First-principles data

crystal & symmetry & case & method & remark & result & measured \\
\hline
Li$_2$TiCl$_6$ & C2/m & - & r2SCAN+rVV10 & - & volume 21 Å³/atom & - \\
K$_2$BaO$_2$ & P-3m1 & - & r2SCAN+rVV10 & - & formation energy -1.8 eV/atom & - \\
PaON & Pnma & - & DFT (r2SCAN) & - & density 11.46 g/cm³; cohesive energy 7.46 eV/atom & - \\
⅔ F + ⅓ H on Si(111) at +1% strain & - & - & our DFT code (r2SCAN) & - & ionisation potential 6.01 eV; electron affinity 5.32 eV & - \\
GaAs: GaAs with 3 As removed, in charge state −1, structure c16559 & - & - & DFT (r2SCAN) & - & energy from the start -0.47 eV & - \\
trigonal Ir1 Li1 Se2 & P-3m1 & (0001) facet & RPBE & - & adsorption energy of H by RPBE 1.00 eV & - \\
ZrTeO4 & P21/c & - & r2SCAN+rVV10 & - & formation energy -2.4 eV/atom & - \\
threefold vacancy beside Ta and Sc in HfO2 at Δμ(O) = −1.6 eV & - & - & VASP (HSE06 single points, Freysoldt) & Fermi level 2 eV below the conduction edge & formation energy 4.40 eV & - \\
CaPtZnSi$_2$(100) surface & I4mm & - & DFT (r2SCAN) & - & surface energy 1.0 J/m2 & - \\
V$_4$ZnGe$_2$Si & I4/mcm & - & DFT (r2SCAN) & - & formation energy -0.4 eV/atom & - \\
RbPrS$_2$ & R-3m & - & r2SCAN+rVV10 & 4f moments left out & net magnetic moment 0.0 μB/atom & - \\
LiHg$_3$ & P6$_3$/mmc & - & DFT (r2SCAN) & - & computed band gap 0.0 eV & band gap = 0 eV (DO_19, a metal, no gap) \\
SrTh$_3$Au$_2$(001) surface & P4/mmm & a different cut & DFT (r2SCAN) & - & surface energy 1.0 J/m2 & - \\
Pd$_4$P & I422 & - & DFT (r2SCAN) & - & net magnetic moment 0.0 μB/atom & - \\
Tl$_2$TaOF$_5$ & Cm & - & r2SCAN+rVV10 & - & hole self-trapping energy 1.08 eV; depth of the self-trapped hole's level 2.88 eV; hole hopping barrier 0.58 eV & - \\
germanium containing 10^19.92 Ga atoms/cm³ and 10^20 Sn atoms/cm³ as grown in a 10^−6 bar hydrogen ambient at 900 °C & - & - & VASP (PBEsol) & - & log10 of the holes per cm³ 19.92; acceptor level 0.00790 eV & - \\
ordered Cs$_{0.5}$Li$_{0.5}$TlO$_2$ & P2/m & - & DFT (r2SCAN) & - & net magnetic moment 0.0 μB/atom & - \\
Rb2GeTeO6 & R3 & gap: HSE06, wavelength: 589, thickness: 500 & PBE with spin-orbit coupling, by independent particles and with the shift to HSE06's gap, at long wavelengths & - & long-wave refractive index by independent particles with spin-orbit coupling 1.79; long-wave birefringence by independent particles with spin-orbit coupling 0.035 & - \\
ZrTe$_2$ & P6$_3$mc & - & r2SCAN+D4 & - & net magnetic moment 0.0 μB/atom & - \\
ZnTe, doped with 10^19.45 cm⁻³ P, grown at 1000 °C with anion share 0.31 & - & - & HSE (33% exact exchange) defect and phase energies in mass action & - & supersaturation -0.0468 eV & - \\
LaPd & Fm-3m & - & DFT (PBE) & - & volume 28 Å³/atom & - \\
Tl$_2$HfS$_3$ & P2$_1$/m & neutral sulfur monovacancy, S-rich & r2SCAN+rVV10 & - & formation energy 2.9 eV & - \\
TiOBr & Pmmn & - & HSE06+D3 & - & computed least direct gap 2.08 eV; density 4.40 g/cm³; energy above competing phases -28 meV/atom & TiOBr (orthorhombic, Pmmn): density = 4.24 g/cm³ (X-ray diffraction) \\
KSrPSe$_4$ & P2$_1$/m & interstitial hydrogen atom & the study of a defect (r2SCAN+rVV10, against HSE06's band edges) & - & formation energy of interstitial H⁺ at the valence-band top 0.24 eV; defect's formation energy in mid-gap, under the growth that favours it 1.49 eV & - \\
zinc blende ScN & - & - & DFT (r2SCAN) & - & net magnetic moment 0.0 μB/atom & - \\
NaSi$_2$N$_3$ & Cmc2$_1$ & - & DFT (r2SCAN) & - & binding energy of a hydrogen-like donor 101.68 meV; orbital radius of a hydrogen-like donor 8.8 Å; static permittivity that screens a point charge 8.0 & - \\
rock-salt CaS & Fm-3m & - & hybrid DFT (HSE06) & - & formation energy -2.3 eV/atom & formation enthalpy = -482 kJ/mol (cubic) \\
Ba$_2$Be$_3$O$_5$ & P321 & - & r2SCAN+rVV10 & - & density 4.67 g/cm³; cohesive energy 5.99 eV/atom & - \\
RaPd$_3$ & P-62m & - & DFT (r2SCAN) & - & net magnetic moment 0.0 μB/atom & - \\
Tl$_3$VS$_4$ & I-43m & - & hybrid DFT (HSE06) & - & computed least direct gap 2.73 eV & band gap = 1.76 eV (cubic, photoconductivity) \\
Y$_2$Ni$_2$Sn & Immm & - & BEEF-vdW & - & density 6.74 g/cm³; states at Fermi level 0.63 per eV per atom & - \\
NbMoO$_5$Cl & Pm & - & r2SCAN+D4 & - & density 3.97 g/cm³; energy above competing phases 44 meV/atom & - \\